ordered Cd$_{0.8}$Hg$_{0.2}$Se$_{0.4}$Te$_{0.6}$ (R3m, #160) by PET-OMAD-S (machine-learned potential) => average volume per atom 31.8 Å³ per atom